Calculated properties

crystal	system	theory	remark	result
bare Al(111)	surface Al atom (bonded to 8 Al, and to O of the adsorbate; 0.2 Å above the adsorbate-free surface's top heavy atom; one of 2 alike) beside reacted RuO4 (split into O3Ru (on Al) and O (on Al)), coverage 0.91 per nm²	r²SCAN on r²SCAN+rVV10 geometries	other products may be lower	atoms-in-molecules (AIM) charge on Al in the ground state 0.77 e; Bader charge of Al with the core hole (hole charge included) -0.31 e
wurtzite aluminum nitride	zinc–zirconium complex (ZnAl–ZrAl), charge 0	r2SCAN	-	2-atom average of the Al net atomic charge (Bader) at 4.1 Å from the defect center 2.41 e; Bader charge of one N atom 4.3 Å from the defect center -2.41 e; 2-atom average of the Al net atomic charge (Bader) at 4.4 Å from the defect center 2.42 e; Bader charge of one Al atom 6.3 Å from the defect center 2.41 e
clean (0001) face of Al2O3 in the alpha phase	surface Al atom (bonded to 3 O, and to C of the adsorbate; 0.4 Å above the adsorbate-free surface's top heavy atom) beside intact adsorbed CH2, coverage 0.73 per nm²	r²SCAN on r²SCAN+rVV10 geometries	-	atoms-in-molecules (AIM) charge on Al in the ground state 2.41 e; Bader charge of Al with the core hole (hole charge included) 2.75 e